Computed values

Formula, Symmetry, Case, Theory, Result
Zn2V2O7, P-1, no spin, r2SCAN+rVV10, density 4.28 g/cm³; cohesive energy 5.22 eV/atom
PbAl2S3, P-3m1, -, r²SCAN, density 4.25 g/cm³; cohesive energy 4.13 eV/atom; states at Fermi level 0.06 per eV per atom